DFT results

Crystal & Space group & Method & Result \\
\hline
MoP3O9 & Cc, #9 & r2SCAN+U & electrons per atom (filled shells, Mo 4d) 4.0; band centre from the valence band top (filled shells, Mo 4d) -2.53 eV; electrons per atom (filled shells, P 3p) 1.0; band centre from the valence band top (filled shells, P 3p) -7.00 eV; electrons per atom (filled shells, O 2p) 4.9; band centre from the valence band top (filled shells, O 2p) -4.52 eV \\
La2MoMnSi2C & Cm, #8 & r²SCAN & electrons per atom (filled shells, La 5d) 2.1; electrons per atom (filled shells, La 4f) 0.2; band centre from the Fermi level (filled shells, La 4f) -1.91 eV; electrons per atom (filled shells, Mo 4d) 5.3; band centre from the Fermi level (filled shells, Mo 4d) -2.58 eV; electrons per atom (filled shells, Mn 3d) 5.6 \\
K3Tl3SnBr8 & R-3m, #166 & r2SCAN+rVV10 & electrons per atom (filled shells, K 3p) 6.0; band centre from the valence band top (filled shells, K 3p) -12.66 eV; electrons per atom (filled shells, Tl 6s) 2.0; band centre from the valence band top (filled shells, Tl 6s) -3.74 eV; electrons per atom (filled shells, Tl 6p) 0.8; electrons per atom (filled shells, Sn 5s) 2.0 \\
RbGdMgSe3 & Cmcm, #63 & r2SCAN+rVV10 & electrons per atom (filled shells, Rb 4p) 6.0; band centre from the valence band top (filled shells, Rb 4p) -10.23 eV; electrons per atom (filled shells, Gd 5d) 1.8; electrons per atom (filled shells, Gd 4f) 7.1; band centre from the valence band top (filled shells, Gd 4f) -4.27 eV; electrons per atom (filled shells, Se 4p) 5.0 \\
CeZrGe2O8 & I-4m2, #119 & r²SCAN & electrons per atom (filled shells, Ge 4s) 0.5; band centre from the valence band top (filled shells, Ge 4s) -6.61 eV; electrons per atom (filled shells, Ge 4p) 0.9; band centre from the valence band top (filled shells, Ge 4p) -3.69 eV; electrons per atom (filled shells, O 2p) 4.9; band centre from the valence band top (filled shells, O 2p) -2.00 eV \\
K3SrPu2O9 & Cm & r2SCAN+U & electrons per atom (filled shells, O 2p) 4.6; band centre from the valence band top (filled shells, O 2p) -2.54 eV \\
BiSnS2Cl & C2/m, #12 & r2SCAN+rVV10 & electrons per atom (filled shells, S 3p) 4.6; band centre from the valence band top (filled shells, S 3p) -3.39 eV; electrons per atom (filled shells, Cl 3p) 5.5; band centre from the valence band top (filled shells, Cl 3p) -3.71 eV \\
Mg3Ir2Al & Fd-3m, #227 & r²SCAN & electrons per atom (filled shells, Ir 5d) 8.5; band centre from the Fermi level (filled shells, Ir 5d) -2.54 eV; electrons per atom (filled shells, Al 3p) 2.5; band centre from the Fermi level (filled shells, Al 3p) -4.10 eV \\
CuMgAs2O7 & P2_1/c, #14 & r2SCAN+U & electrons per atom (filled shells, Cu 3d) 9.2; band centre from the valence band top (filled shells, Cu 3d) -2.90 eV; electrons per atom (filled shells, As 4s) 0.5; band centre from the valence band top (filled shells, As 4s) -8.86 eV; electrons per atom (filled shells, As 4p) 1.2; band centre from the valence band top (filled shells, As 4p) -4.91 eV \\
Ag2CrF8 & P-1, #2 & r²SCAN & electrons per atom (filled shells, Ag 4d) 9.4; band centre from the valence band top (filled shells, Ag 4d) -2.43 eV; electrons per atom (filled shells, Cr 3d) 3.7; band centre from the valence band top (filled shells, Cr 3d) -3.69 eV; electrons per atom (filled shells, F 2p) 5.5; band centre from the valence band top (filled shells, F 2p) -3.59 eV \\
MgIn6Ga2 & Immm, #71 & r²SCAN & electrons per atom (filled shells, In 5s) 1.2; band centre from the Fermi level (filled shells, In 5s) -4.98 eV; electrons per atom (filled shells, In 5p) 1.9; band centre from the Fermi level (filled shells, In 5p) -3.33 eV; electrons per atom (filled shells, Ga 4s) 1.3; band centre from the Fermi level (filled shells, Ga 4s) -5.47 eV \\
Ga2S3 & C2/m & r2SCAN+rVV10 & electrons per atom (filled shells, Ga 4s) 0.9; band centre from the valence band top (filled shells, Ga 4s) -8.31 eV; electrons per atom (filled shells, Ga 4p) 1.7; electrons per atom (filled shells, S 3p) 4.6; band centre from the valence band top (filled shells, S 3p) -3.16 eV \\
Zr3CoAl3Ge2 & P-62m, #189 & r²SCAN & electrons per atom (filled shells, Zr 4d) 3.2; band centre from the Fermi level (filled shells, Zr 4d) -2.52 eV; electrons per atom (filled shells, Co 3d) 7.9; band centre from the Fermi level (filled shells, Co 3d) -2.26 eV; electrons per atom (filled shells, Al 3p) 2.2; band centre from the Fermi level (filled shells, Al 3p) -3.96 eV \\
La3RuCu & P-1, #2 & r²SCAN & electrons per atom (filled shells, La 5d) 2.3; band centre from the Fermi level (filled shells, La 5d) -1.68 eV; electrons per atom (filled shells, La 4f) 0.2; band centre from the Fermi level (filled shells, La 4f) -1.63 eV; electrons per atom (filled shells, Ru 4d) 7.4; band centre from the Fermi level (filled shells, Ru 4d) -2.05 eV \\
La2ZnGa3Al4 & P-4m2, #115 & r²SCAN & electrons per atom (filled shells, Ga 4s) 1.0; band centre from the Fermi level (filled shells, Ga 4s) -7.39 eV; electrons per atom (filled shells, Ga 4p) 2.4; band centre from the Fermi level (filled shells, Ga 4p) -3.46 eV; electrons per atom (filled shells, Al 3p) 2.1; band centre from the Fermi level (filled shells, Al 3p) -3.74 eV \\
V5Fe3 & P4/mmm, #123 & r²SCAN & electrons per atom (filled shells, V 3d) 4.0; band centre from the Fermi level (filled shells, V 3d) -2.00 eV; electrons per atom (filled shells, Fe 3d) 6.7; band centre from the Fermi level (filled shells, Fe 3d) -2.97 eV \\
Sr2Ag2Al3 & C2/m, #12 & r²SCAN & electrons per atom (filled shells, Ag 4d) 9.8; band centre from the Fermi level (filled shells, Ag 4d) -5.75 eV; electrons per atom (filled shells, Al 3p) 2.7; band centre from the Fermi level (filled shells, Al 3p) -2.58 eV \\
Gd2VZnAs2O2 & P-4m2, #115 & r²SCAN & electrons per atom (filled shells, Gd 5d) 1.4; band centre from the Fermi level (filled shells, Gd 5d) -4.83 eV; electrons per atom (filled shells, Gd 4f) 7.1; band centre from the Fermi level (filled shells, Gd 4f) -5.35 eV; electrons per atom (filled shells, V 3d) 4.0; band centre from the Fermi level (filled shells, V 3d) -1.76 eV \\
Pd4InSn & C2/m, #12 & r²SCAN & electrons per atom (filled shells, Sn 5s) 1.3; band centre from the Fermi level (filled shells, Sn 5s) -8.36 eV; electrons per atom (filled shells, Sn 5p) 2.6; band centre from the Fermi level (filled shells, Sn 5p) -3.99 eV \\
monazite CePO4 & - & r2SCAN+U & electrons per atom (filled shells, O 2p) 4.9; band centre from the valence band top (filled shells, O 2p) -4.90 eV \\
CO2 & R-3c, #167 & r2SCAN+rVV10 & electrons per atom (filled shells, C 2p) 1.7; band centre from the valence band top (filled shells, C 2p) -4.25 eV; electrons per atom (filled shells, O 2p) 4.5; band centre from the valence band top (filled shells, O 2p) -2.77 eV \\
Tl2Ag5F12 & P-1, #2 & r²SCAN & electrons per atom (filled shells, F 2p) 5.6; band centre from the valence band top (filled shells, F 2p) -3.86 eV \\
Ti5Ge3C & P6_3/mcm, #193 & r²SCAN & electrons per atom (filled shells, C 2p) 3.3; band centre from the Fermi level (filled shells, C 2p) -3.60 eV \\
Y6C2NTe3 & C2/m, #12 & r²SCAN & electrons per atom (filled shells, Te 5s) 1.6; band centre from the Fermi level (filled shells, Te 5s) -11.94 eV; electrons per atom (filled shells, Te 5p) 4.5; band centre from the Fermi level (filled shells, Te 5p) -3.52 eV \\